crystal & system & theory & remark & distance from the C atom to its nearest neighbour, O (charge +4) [Å] & distance from the C atom to its nearest neighbour, O (charge +3) [Å] \\
\hline
anatase TiO$_{2}$ & point defect C$_{i}$ & HSE06 & this charge state isn't settled & 1.27 & 1.27 \\